Q: What does r2SCAN+rVV10 give for RuOCl2 (Immm)?
A: The Vzz at the Ru nucleus is -9.00 ×10²¹ V/m², the EFG asymmetry parameter η at the Ru site is 0.18, the abs(CQ) for Ru is 100 MHz, the position of the highest-frequency peak in the ruthenium NQR spectrum is 29.8 MHz, the Vzz at the O nucleus is 3.01 ×10²¹ V/m² and the EFG asymmetry parameter η at the O site is 0.04.

Q: What does DFT-r2SCAN give for TaCuGaAl (Pmmm)?
A: The Vzz at the Ta nucleus is 5.53 ×10²¹ V/m², the EFG asymmetry parameter η at the Ta site is 0.62, the abs(CQ) for Ta is 424 MHz, the position of the highest-frequency peak in the tantalum NQR spectrum is 87.1 MHz, the Vzz at the Cu nucleus is 4.29 ×10²¹ V/m² and the EFG asymmetry parameter η at the Cu site is 0.33.